r²SCAN run on Fe solute atom at the Σ9 (114) symmetric tilt grain boundary about the [1-10] axis in body-centred cubic Mo, one segregated atom for every 0.84 nm² of boundary (remark: only its sign was checked against measurements) finished: Rice-Wang embrittlement energy per solute atom, signed negative for embrittlers and positive for cohesion enhancers, solute not redistributed after cleavage = -0.01 eV, change in work of separation per unit area (solute left in its as-cleaved position) = 0.00 J m⁻²